- tungsten semicarbide [P-31m], O interstitial, under 1 bar of O2, if no compound forms: DFT (r2SCAN) (remark: not checked against measurements) log10 of the equilibrium concentration of dissolved O in atoms per host atom at 800 °C -2.8
- tungsten mononitride [Pm-3m], O interstitial, O takes a site of N and pushes that atom out, under 1 bar each of H2O and H2, if no compound forms: PBEsol on rescaled r²SCAN geometries (remark: not checked against measurements; the lowest interstitial has a host atom off its site, which may take a high barrier to reach; in the undisturbed crystal it would dissolve less, bind to vacancies much more strongly and perhaps move faster) log10 of the equilibrium concentration of dissolved O in atoms per host atom at 100 °C -9.1, log10 of the equilibrium concentration of dissolved O in atoms per host atom at 400 °C -5.8, log10 of the equilibrium concentration of dissolved O in atoms per host atom at 800 °C -4.2
- nickel monosilicide [Pnma], O interstitial, under 1 bar each of H2O and H2, if no compound forms: RPBE on rescaled r²SCAN geometries (remark: not checked against measurements) log10 of the equilibrium concentration of dissolved O in atoms per host atom at 100 °C -36.7, log10 of the equilibrium concentration of dissolved O in atoms per host atom at 400 °C -21.3, log10 of the equilibrium concentration of dissolved O in atoms per host atom at 800 °C -14.0